Computed values

According to DFT-r2SCAN, Ca2Ir2O7(110) (space group Imma, #74) (slab: large) has an adsorption energy of H by r2SCAN of -1.765 eV.